Calculated properties

monoclinic V2FeGe (vanadium iron germanide) [#11] was studied in DFT (r2SCAN), where its EFG V_zz (Fe) equals -2.74 ×10²¹ V/m², its Fe-site field-gradient asymmetry parameter equals 0.91, its EFG V_zz (Ge) equals 4.08 ×10²¹ V/m², its Ge-site field-gradient asymmetry parameter equals 0.55, its abs(C_Q) for Ge equals 19.3 MHz and its position of the highest-frequency peak in the germanium NQR spectrum equals 3.14 MHz.
orthorhombic HfRu4Ga3 intermetallic [#47] was studied in DFT (r2SCAN), where its EFG V_zz (Hf) equals 3.21 ×10²¹ V/m², its Hf-site field-gradient asymmetry parameter equals 0.33, its abs(C_Q) for Hf equals 262 MHz and its position of the highest-frequency peak in the hafnium NQR spectrum equals 55.5 MHz.
Within DFT (r2SCAN), tetragonal ZrCuSi (zirconium copper silicide) [#129] is found to have an EFG V_zz (Zr) of 0.72 ×10²¹ V/m², a Zr-site field-gradient asymmetry parameter of 0.00, an abs(C_Q) for Zr of 3.07 MHz, a position of the highest-frequency peak in the zirconium NQR spectrum of 0.921 MHz, an EFG V_zz (Cu) of -0.89 ×10²¹ V/m² and a Cu-site field-gradient asymmetry parameter of 0.00.
tetragonal K2CuPdF6 (potassium copper palladium fluoride) [#139] was studied in r2SCAN+U, where its EFG V_zz (K) equals 0.44 ×10²¹ V/m², its K-site field-gradient asymmetry parameter equals 0.00, its abs(C_Q) for K equals 0.635 MHz, its position of the highest-frequency peak in the potassium NQR spectrum equals 0.318 MHz, its EFG V_zz (Cu) equals -23.6 ×10²¹ V/m² and its Cu-site field-gradient asymmetry parameter equals 0.00.
Within DFT (r2SCAN), CaScIO6 [P-31c] is found to have an EFG V_zz (Ca) of -0.32 ×10²¹ V/m², a Ca-site field-gradient asymmetry parameter of 0.00, an abs(C_Q) for Ca of 0.311 MHz, a position of the highest-frequency peak in the calcium NQR spectrum of 0.067 MHz, an EFG V_zz (Sc) of 3.46 ×10²¹ V/m² and a Sc-site field-gradient asymmetry parameter of 0.00.
monoclinic Y4N2SeS2 [#12] was studied in DFT (r2SCAN), where its EFG V_zz (N) equals -2.06 ×10²¹ V/m², its N-site field-gradient asymmetry parameter equals 0.11, its abs(C_Q) for N equals 1.02 MHz, its position of the highest-frequency peak in the nitrogen NQR spectrum equals 0.791 MHz, its EFG V_zz (Se) equals 6.29 ×10²¹ V/m² and its Se-site field-gradient asymmetry parameter equals 0.75.
trigonal AuBiAs (gold bismuth arsenide) [#156] was studied in DFT (r2SCAN), where its EFG V_zz (Bi) equals 10.3 ×10²¹ V/m², its Bi-site field-gradient asymmetry parameter equals 0.00, its abs(C_Q) for Bi equals 105 MHz, its position of the highest-frequency peak in the bismuth NQR spectrum equals 17.4 MHz, its EFG V_zz (As) equals 2.61 ×10²¹ V/m² and its As-site field-gradient asymmetry parameter equals 0.00.
Within DFT (r2SCAN), monoclinic Sc4CPSe2 [#10] is found to have an EFG V_zz (C) of -0.19 ×10²¹ V/m², a C-site field-gradient asymmetry parameter of 0.13, an EFG V_zz (P) of 0.41 ×10²¹ V/m² and a P-site field-gradient asymmetry parameter of 0.66.
Within DFT (r2SCAN), orthorhombic LaPt2Au3 intermetallic [#44] is found to have an EFG V_zz (La) of 1.85 ×10²¹ V/m², a La-site field-gradient asymmetry parameter of 0.79, an abs(C_Q) for La of 9.22 MHz and a position of the highest-frequency peak in the lanthanum NQR spectrum of 1.84 MHz.
Within DFT (r2SCAN), Ca2YIn9 [P4/mmm] is found to have an EFG V_zz (Ca) of 0.21 ×10²¹ V/m², a Ca-site field-gradient asymmetry parameter of 0.00, an abs(C_Q) for Ca of 0.206 MHz, a position of the highest-frequency peak in the calcium NQR spectrum of 0.044 MHz, an EFG V_zz (Y) of -1.25 ×10²¹ V/m² and an Y-site field-gradient asymmetry parameter of 0.00.
Within DFT (r2SCAN), tetragonal SrPd12 intermetallic [#139] is found to have an EFG V_zz (Sr) of 0.41 ×10²¹ V/m², a Sr-site field-gradient asymmetry parameter of 0.00, an abs(C_Q) for Sr of 3.05 MHz and a position of the highest-frequency peak in the strontium NQR spectrum of 0.509 MHz.
Within DFT (r2SCAN), tetragonal MgNiPt4Ga2 intermetallic [#123] is found to have an EFG V_zz (Mg) of -0.74 ×10²¹ V/m², a Mg-site field-gradient asymmetry parameter of 0.00, an abs(C_Q) for Mg of 3.58 MHz, a position of the highest-frequency peak in the magnesium NQR spectrum of 1.07 MHz, an EFG V_zz (Ni) of -2.01 ×10²¹ V/m² and a Ni-site field-gradient asymmetry parameter of 0.00.
Within DFT (r2SCAN), orthorhombic Sc3MgAg intermetallic [#63] is found to have an EFG V_zz (Mg) of -0.54 ×10²¹ V/m², a Mg-site field-gradient asymmetry parameter of 0.17, an abs(C_Q) for Mg of 2.62 MHz, a position of the highest-frequency peak in the magnesium NQR spectrum of 0.781 MHz, an EFG V_zz (Ag) of 0.23 ×10²¹ V/m² and an Ag-site field-gradient asymmetry parameter of 0.84.
orthorhombic ZrIrGa4 intermetallic [#63] was studied in DFT (r2SCAN), where its EFG V_zz (Zr) equals 7.41 ×10²¹ V/m², its Zr-site field-gradient asymmetry parameter equals 0.85, its abs(C_Q) for Zr equals 31.5 MHz and its position of the highest-frequency peak in the zirconium NQR spectrum equals 8.54 MHz.
tetragonal Fe2CuAl intermetallic [#139] was studied in DFT (r2SCAN), where its EFG V_zz (Fe) equals 4.12 ×10²¹ V/m², its Fe-site field-gradient asymmetry parameter equals 0.00, its EFG V_zz (Cu) equals -4.54 ×10²¹ V/m², its Cu-site field-gradient asymmetry parameter equals 0.00, its abs(C_Q) for Cu equals 24.2 MHz and its position of the highest-frequency peak in the copper NQR spectrum equals 12.1 MHz.
orthorhombic Pb4IF7 [#63] was studied in DFT (r2SCAN), where its EFG V_zz (I) equals 0.45 ×10²¹ V/m², its I-site field-gradient asymmetry parameter equals 1, its abs(C_Q) for I equals 7.46 MHz and its position of the highest-frequency peak in the iodine NQR spectrum equals 1.97 MHz.